Computed values

| Crystal | Case | Functional | Remark | Cu 2p3/2 core-level binding energy relative to EF (calibrated against one experimental peak) [eV] | Cu 2p3/2 binding energy shift relative to the substrate peak [eV] | Initial-state component of the Cu 2p3/2 binding energy shift with respect to the substrate line [eV] | ΔBE_final(Cu 2p3/2) vs. substrate peak [eV] |
|---|---|---|---|---|---|---|---|
| pristine copper (111) substrate | surface Cu atom (bonded to 9 Cu, and to B of the adsorbate; 0.1 Å above the adsorbate-free surface's top heavy atom; one of 3 alike) beside reacted BBr3 (split into BBr2 (on Cu) and Br (on Cu)), θ = 1.14 nm⁻² | r2SCAN ΔSCF on r2SCAN+rVV10 geometries | its lab check passed, but had no case like this; other products may be lower | 932.83 | 0.03 | 0.07 | -0.04 |